DFT results

At the r2SCAN level, Li and Zn on each other's sites in LiZn(CO3)(OH) [Pmn21] (charge: 0) shows a ΔE for site exchange of a nearby atom pair of 0.65 eV.
At the r2SCAN level, the interchange of one In atom and one Rh atom in hexagonal Y3RhIn5 [P-62m, no. 189] (charge: 0) shows a ΔE for site exchange of a nearby atom pair of 0.84 eV.
At the r2SCAN+rVV10 level, the interchange of one C atom and one N atom in triclinic C16H12Ag2N8 [P-1, no. 2] (charge: 0) shows a ΔE for site exchange of a nearby atom pair of 0.93 eV.
At the r2SCAN level, the interchange of one Mg atom and one Sn atom in C15b Laves phase MgCu4Sn (charge: 0) shows a ΔE for site exchange of a nearby atom pair of 1.02 eV.